DFT results

Crystal  System  Theory  net unpaired spin on all lithium atoms combined [electrons]  net unpaired spin on all nitrogen atoms combined [electrons]  net unpaired spin on all oxygen atoms combined [electrons]  net unpaired spin on all zinc atoms combined [electrons]
zincite (OZn)  (N_O–Li_i) defect complex, charge +1, spin 1/2, about Cs symmetry  r2SCAN on HSE06 geometries  0.00  0.67  0.21  0.13